Si(100)-(2×1) with coadsorbed OH and H (one pair per dimer, all OH along one edge of the dimer row), band of the symmetric C-H stretch of CH3 bonded to Si (3 modes per cell) at the reacting site after the step O-H* + SiMe3(NMe2) → O-SiMe3* + HNMe2, 1.2 nm² surface cell
functional: PBEsol
remark: not checked against measurements; the product may have lower forms; rough, from few k-points
in-plane infrared intensity Ix + Iy per cell: 12 km/mol

a-SiO2 terminated by OH at an areal density of 4.1 nm⁻², band of the umbrella of CH3 bonded to Si (one mode per cell) at the reacting site after the step O-H* + SiMe2(NMe2)2 → O-SiMe(NMe2)2* + CH4, 1.5 nm² surface cell
functional: rev-vdW-DF2
remark: not checked against measurements; one small patch, and a learned potential made the glass; the product may have lower forms
out-of-plane IR intensity per cell: 17 km/mol